## barium palladium aluminum silicide BaPdAlSi₂ in I4̄m2, #119
PET-OMAD-S (machine-learned potential) results
V/N: 19.7 Å^3/atom